DFT results

orthorhombic bismuth metasilicate [Cmcm] by r2SCAN meta-GGA → volume 13.8 Å³ per atom
HfZrO4 [P21] by r²SCAN+rVV10 → volume 11.2 Å³ per atom